When Ir4Pt2Al3Co3 [I4/mmm] is calculated with rVV10 (remark: doubtful: it includes the strain energy of another functional's geometry), the formation energy referenced to the P4/mmm phases of Ir2PtAl3 and Ir2PtCo3 is 30.32 meV atom⁻¹.